When HgZnSeTe (R3m) is calculated with MACE-MPA-0 (machine-learned potential), the lowest optical-branch frequency at the BZ center (negative for an imaginary mode) is 27.81 1/cm.